First-principles data

compound  system  theory  remark  result
(101) face of α-cristobalite (SiO2) bearing 4.9 single silanols (≡Si–OH) per square nanometre  reaction O-AlMeCl* + H → O-AlCl(CH2)* + H2 (hydrogen abstraction by a radical; following O-H* + AlMe2Cl → O-AlMeCl* + CH4; the grafted Al is bonded to one O and one OH of the surface), cell area 1.63 nm²  r2SCAN+rVV10  not checked against measurements; no other adsorption site was searched  adsorption energy before reaction (negative if bound) -0.08 eV
Si(100)-(2×1), with one H on each dimer atom  reaction Si-H* + Fe(iPr-amd)2 → Si-Fe(iPr-amd)* + HiPr-amd (ligand exchange on a hydrogen-ended surface; iPr-amd = N,N'-diisopropylacetamidinato), 1.18 nm² cell  RPBE//r2SCAN+rVV10  not checked against measurements  adsorption energy before reaction (negative if bound) 1.09 eV; reaction energy (from the separated reactants to the separated products) 0.94 eV; reaction energy (from the separated reactants to the separated products, at the best site found) 0.47 eV; reaction energy (from the separated reactants to the adsorbed products, before desorption) 1.83 eV; desorption energy of the gaseous product -0.89 eV
hydroxylated α-Al2O3(0001), with 15.3 bridging OH per nm²  reaction O-H* + PCl3 → O-PCl2* + HCl (first ligand exchange), 1.37 nm² cell  rev-vdW-DF2//r2SCAN+rVV10  not checked against measurements  adsorption energy before reaction (negative if bound) -0.57 eV; reaction energy (from the separated reactants to the separated products) -0.43 eV; reaction energy (from the separated reactants to the separated products, at the best site found) -0.55 eV; reaction energy (from the separated reactants to the adsorbed products, before desorption) -1.03 eV; desorption energy of the gaseous product 0.60 eV
Ge(100)-(2×1), OH + H on every dimer, non-alternating (all OH on the same side of the dimer row)  reaction O-H* + Zr(NMe2)4 → O-Zr(NMe2)3* + HNMe2 (first ligand exchange), 1.28 nm² supercell  HSE06-D3(BJ)//r2SCAN+rVV10  not checked against measurements  adsorption energy before reaction (negative if bound) -1.36 eV; reaction energy (from the separated reactants to the separated products) -1.44 eV; reaction energy (from the separated reactants to the separated products, at the best site found) -1.63 eV; reaction energy (from the separated reactants to the adsorbed products, before desorption) -2.32 eV; desorption energy of the gaseous product 0.88 eV